First-principles data

[ωB97X-D3(BJ)] encounter complex for gas-phase conversion of MoO2(C2H5)Br and Zn(C2H5)2 into MoO2(C2H5)2 and Zn(C2H5)Br by ligand exchange, singlet state: Mo-Br distance (bond that the reaction breaks) = 2.40 Å, Mo-Br Mayer bond order (bond that the reaction breaks) = 1.03, Zn-C distance (bond that the reaction breaks) = 1.97 Å, Zn-C Mayer bond order (bond that the reaction breaks) = 0.96, Mo-C distance (bond that the reaction forms) = 3.69 Å, Mo-C Mayer bond order (bond that the reaction forms) = 0.00
[HSE06 on r²SCAN geometries] amorphous 1:1:2 indium-gallium-zinc oxide, O atom (bonded to 2 In and 1 Ga; 2.98 Å from the defect) at an O vacancy holding one H (charge -1; as H on metal; the missing O was bonded to 2 In and 2 Zn; nearest metals Zn at 1.7 Å, Zn at 2.0 Å, In at 2.1 Å, In at 2.1 Å and In at 3.1 Å) (remark: such values missed their lab check; a learned potential made the glass; it may ionize in a larger cell; metals trap two of the electrons, and in HSE06 such forms are almost never as stable as charge +1): quadrupole coupling C_Q of ¹⁷O = 6.09 MHz
[HSE06 on r²SCAN+rVV10 geometries] La-substituted polar orthorhombic ZrO2 with La on 12.5% of cation sites and 3.12% of the O sites vacant to compensate it, (001) film with ε_xx = ε_yy = 0% in the film plane, one Zr28La4O62 SQS supercell, all polar units switched together via the tetragonal phase (remark: not checked against measurements; the polar phase is strongly distorted; the tetragonal structure is distorted; the reversed state isn't stable): barrier to reach the tetragonal phase = 8.3 meV per formula unit
[transition-state theory on rev-vdW-DF2 with r²SCAN+rVV10's prefactor] a single Pt adatom on monolayer h-BN under 3% of biaxial tension (remark: the same calculation in r2SCAN+rVV10 missed its lab check on barriers): rate per path of hopping in the easiest direction (25 °C) = 0.20 s⁻¹, rate per path of hopping in the easiest direction (100 °C) = 79 s⁻¹, rate per path of hopping in the easiest direction (250 °C) = 72000 s⁻¹, rate per path of hopping in the easiest direction (400 °C) = 3.1e+06 s⁻¹
[PW6B95-D3(BJ)//ωB97X-D3(BJ)] the gas-phase protolysis SiCl(CH3)3 + CH3CH2OH → SiCl(CH3)2(OCH2CH3) + CH4 (remark: the same calculation in ωB97M-V missed its lab check on activation energies): activation enthalpy at 298 K (from separated reactants, singlet path) = 153.8 kJ/mol
[rev-vdW-DF2] Co(Me-amd)(a) → Co(a) + Me-amd(a) on Co,Si-terminated CoSi2(110), Me-amd: N,N'-dimethylacetamidinate (remark: this method missed its lab check): activation barrier from the adsorbed reactant = 0.48 eV
[binary-encounter-Bethe (BEB) theory on G0W0 levels//ωB97X-D3(BJ)] gaseous Si(OMe)3(O2CH), name: (formato)trimethoxysilane (remark: this method missed its lab check): peak total electron-impact ionization cross section = 21.5 Å²
[rev-vdW-DF2] CH3CH2CH/D0_23-ZrAl3(110) (Al-terminated): shortest bond from adsorbate C to surface Al = 2.00 Å, longest C-H bond length within the adsorbate = 1.11 Å, C-C bond length within the adsorbate = 1.53 Å
[rev-vdW-DF2] Ta(110) (clean surface), ordered monolayer of the phosphonic acid C2H7O3P (R-PO(OH)2 → RPO3H* + ½ H2, R = ethyl), molecular coverage 3.72 nm⁻², 2 per periodic cell (remark: this kind of calculation missed its lab check; such changes were mostly too negative): change in work function on coating = -2.87 eV
[r²SCAN] amorphous In-Ga oxide (In:Ga = 1:5), O atom (bonded to 1 In and 2 Ga; 2.78 Å from the defect) at an O vacancy (charge 0; the missing O was bonded to 1 In and 2 Ga; nearest metals Ga at 1.4 Å, In at 1.7 Å, Ga at 2.6 Å, Ga at 3.5 Å and Ga at 3.5 Å) (remark: such values missed their lab check; a learned potential made the glass; includes a lasting rearrangement of the glass): quadrupole coupling C_Q of ¹⁷O = 5.68 MHz, field-gradient asymmetry η = 0.35
[PBEsol] an α-In2Se3-type monolayer of Ga2Se2Te (Se-Ga-Se-Ga-Te from the bottom), the polar form is the one with its fourfold metal below, in a form that is polar, but stacked as AbBaC, on its own relaxed lattice (remark: not checked against measurements; rough, as the gap is nearly or fully closed; the gap closes away from the polar form, so it's sensitive to the k-mesh): energy relative to the polar form = 16.57 meV per 5-atom cell
[HSE06-D3//r²SCAN+rVV10] Zr(NMe2)4 adsorbed on hydroxylated wurtzite ZnO(0001), with 5.6 bridging OH per nm², coverage 0.92 per nm², intact (remark: not checked against measurements; the slab has an unscreened polarization field; a bond of the surface opens): adsorption energy (negative if bound) = -3.29 eV
[LAK on r²SCAN geometries] amorphous In-Ga-Zn oxide (In:Ga:Zn = 1:4:1), Ga atom (bonded to 4 O; 3.16 Å from the defect) at interstitial H (charge -1; as H on metal; nearest metals Ga at 1.7 Å, Zn at 1.9 Å, Ga at 2.5 Å, Ga at 2.6 Å and Ga at 3.2 Å) (remark: such values missed their lab check; a learned potential made the glass; usually not the lowest form at this charge): quadrupole coupling C_Q of ⁷¹Ga = -14.6 MHz
[r²SCAN+rVV10//rev-vdW-DF2] PH3 adsorbed on Al-terminated NiAl(100) (remark: the same calculation in rev-vdW-DF2 missed its lab check): adsorption energy (negative if bound) = -0.96 eV
[r²SCAN] amorphous 1:3:6 indium-gallium-zinc oxide, Ga atom (with a share of the trapped electrons; neighbours O at 1.88, 1.90 and 1.94 Å; nearest metal Zn at 2.53 Å; 1.61 Å from the defect) at an O vacancy (charge 0; the missing O was bonded to 1 Ga and 3 Zn; nearest metals Ga at 1.6 Å, Zn at 1.6 Å, Zn at 2.1 Å, Zn at 2.4 Å and Ga at 3.4 Å) (remark: not checked against measurements; a learned potential made the glass; with the core hole its sign may differ): initial-state Ga 1s binding-energy shift (relative to its element's mean in the defect-free film) = 0.03 eV, initial-state Ga 1s binding-energy shift (relative to the same atom without the defect) = -0.06 eV
[RPBE//rev-vdW-DF2] reaction Ru(Me-amd)2(CO)2* → Ru(Me-amd)2(CO)* + CO* on Ru(0001) precovered with 5.7 NH per nm², 1.59 nm² cell, Me-amd: N,N'-dimethylacetamidinate (remark: the reactant is unbound in this method, so this means little): activation barrier from the adsorbed reactant = 0.25 eV
[r²SCAN+rVV10] SiH2Cl2/anatase-TiO2(001), clean surface, non-dissociative adsorption, θ = 0.78 nm⁻² (remark: partly dissociated, with a bond stretched by over 18%; the real surface's reconstruction is left out; the surface is metastable, as it has a lower form; at best metastable, as a reacted form is lower in r2SCAN+rVV10): shortest bond from adsorbate Cl to surface Ti = 2.41 Å, shortest bond from adsorbate H to surface Ti = 1.93 Å, shortest bond from adsorbate Si to surface O = 1.64 Å, largest change in Si-Cl bond length on adsorption = 0.370 Å, largest change in Si-H bond length on adsorption = 0.114 Å
[CCSD(T)//ωB97X-D3(BJ)] gaseous GeCl3(NCO), name: trichloro(isocyanato)germane (remark: not checked against measurements): vertical ionization energy = 11.65 eV, adiabatic ionization energy = 11.10 eV, vertical electron affinity = 0.40 eV, adiabatic electron affinity = 1.78 eV, anion vertical detachment energy = 3.61 eV
[DD-PBE0 on HSE06 geometries] cubic MgO (Fm-3m), substitutional zirconium impurity at the magnesium site (ZrMg), q = 0, S = 1, ~D_4h symmetry: net spin on all the Mg atoms = 0.17 electrons, net spin on all the O atoms = 0.51 electrons, net spin on all the Zr atoms = 1.32 electrons
[r²SCAN ΔSCF] cubic CdTe, substitutional yttrium impurity at the cadmium site (YCd), charge +1, atom: Te with 3 Cd at 2.89 Å and 1 Y at 2.95 Å, 3.0 Å from the defect (remark: such values missed their lab check, which had only other elements): core-level Te 3d binding-energy shift (relative to the perfect crystal) = 0.34 eV, initial-state part of the Te 3d shift (relative to the perfect crystal) = 0.22 eV, final-state (screening) part of the Te 3d shift (relative to the perfect crystal) = 0.12 eV
[DD-r²SCAN] alpha-quartz SiO2 (P3221), Ge on Si's site next to interstitial Na, net spin 0 μB at charge +1 and 1 μB at charge 0, in a metastable form at charge +1 (remark: one charge is never the lowest (negative U); such values missed their lab check): relaxation energy (charge +1, from the geometry of charge 0) = 3.17 eV
[LAK on r²SCAN geometries] amorphous Ga-Zn oxide (Ga:Zn = 5:1), Ga atom (bonded to 4 O; 3.48 Å from the defect) at an O vacancy holding one H (charge -1; as H on metal; the missing O was bonded to 3 Ga; nearest metals Ga at 1.6 Å, Ga at 1.7 Å, Ga at 2.2 Å, Ga at 3.2 Å and Ga at 3.3 Å) (remark: such values missed their lab check; a learned potential made the glass; metals trap two of the electrons): quadrupole coupling C_Q of ⁷¹Ga = 18.6 MHz
[r²SCAN+rVV10] V_O near the interface of amorphous SiO2 deposited on monolayer MoS2, in a-SiO2, 3.2 Å from interface 2, site bonded to 2 Si, E_F at the monolayer MoS2 VBM, referenced to molecular O2 (remark: one site in one model; not checked against measurements): formation energy (charge +1) = 7.01 eV, formation energy (charge 0) = 5.91 eV
[r²SCAN] amorphous 2:1:3 indium-gallium-zinc oxide, In atom (bonded to 5 O; 2.97 Å from the defect) at interstitial H (charge +1; as a hydroxyl; nearest metals Ga at 2.2 Å, Zn at 2.4 Å, Zn at 2.6 Å, Ga at 2.9 Å and In at 2.9 Å) (remark: such values missed their lab check, which had only other elements; a learned potential made the glass): quadrupole coupling C_Q of ¹¹⁵In = 173 MHz, field-gradient asymmetry η = 0.50